## Al5 As3 Se3 in Cm, No. 8
r2SCAN results
ΔEf: -0.78 eV per atom

## As2 Cs2 Pt1 in Cmcm, No. 63
r2SCAN results
mean atomic volume: 34.5 Å3/atom